Simulation summary

gaseous PbF⁺, singlet, cation of: lead monofluoride | ωB97X-D3(BJ) | Hirshfeld charge on the Pb atom: 1.26 e | Hirshfeld charge on the F atom: -0.26 e
gaseous PbO, name: lead monoxide | ωB97X-D3(BJ) | Hirshfeld charge on the Pb atom: 0.52 e | Hirshfeld charge on the O atom: -0.52 e
gaseous Pb(OH)⁻, triplet, anion of: hydroxolead | ωB97X-D3(BJ) | Hirshfeld charge on the Pb atom: -0.56 e | Hirshfeld charge on the hydroxo ligand: -0.44 e | Hirshfeld spin population on the Pb atom: 1.91 | Hirshfeld spin population on the hydroxo ligand: 0.09
gaseous PbS⁺, doublet, cation of: lead monosulfide | ωB97X-D3(BJ) | Hirshfeld charge on the Pb atom: 0.98 e | Hirshfeld charge on the S atom: 0.02 e | Hirshfeld spin population on the Pb atom: 0.08 | Hirshfeld spin population on the S atom: 0.92
gaseous PbMe4⁻, doublet, anion of: tetramethyllead | ωB97X-D3(BJ) (remark: the ion is at best metastable) | Hirshfeld charge on the Pb atom: 0.21 e | least positive Hirshfeld charge on one methyl ligand: -0.31 e | most positive Hirshfeld charge on one methyl ligand: -0.29 e | Hirshfeld spin population on the Pb atom: 0.32 | lowest Hirshfeld spin population on one methyl ligand: 0.00 | highest Hirshfeld spin population on one methyl ligand: 0.34